Compound & System & Theory & Remark & Calculated E$_C$ − E$_V$ of the undoped host [eV] \\
\hline
rhombohedral (R3m) InGaZnO$_4$ in which 6.25% of the Ga is replaced by Si ([Si] = 7.7×10²⁰ cm⁻³) & Ga and Zn on separate crystal planes, periodically arranged neutral dopants, cell fixed to the undoped r2SCAN one, spin-orbit interaction omitted & TASK on r²SCAN geometries & not checked against measurements & 2.672 \\
bulk InP (F-43m) in which Ge substitutes for 6.25% of the In (N_Ge = 1.2×10²¹ cm⁻³) & periodically repeated neutral impurity, at the pure host's r2SCAN+rVV10 lattice constants, SOC not included & HSE06 on r²SCAN geometries & not checked against measurements & 1.393 \\